Computed values

Sr3AsBi (Pm-3m, no. 221); CHGNet 0.3.0 (machine-learned potential); longitudinal sound velocity vl (polycrystalline): 2.950 km/s; transverse sound velocity vt of the polycrystalline aggregate: 1.481 km/s; θD^el: 145.1 K
TaCoTi (P3m1); DFT (PBE); volumetric mass density: 10.54 g cm⁻³; ⟨dNN⟩: 2.612 Å; lattice parameter along the a axis: 4.285 Å; c-axis lattice parameter: 2.850 Å; average distance from the Ti site to its 8 nearest neighbors: 2.720 Å